First-principles data

Within ωB97X-D3(BJ), the protonolysis reaction RhH$_{2}$Cl(g) + H$_{2}$(g) → RhH$_{3}$(g) + HCl(g) is found to have a length of the new rhodium–hydrogen bond in the first reaction product of 1.51 angstrom, a Rh-H Mayer BO (bond formed, product 1) of 0.96, a charge on Rh in the first product from Hirshfeld population analysis of 0.23 e, a newly formed H–Cl bond distance in product 2 of 1.28 angstrom and a MBO(H–Cl) for the new bond in the second product of 0.99.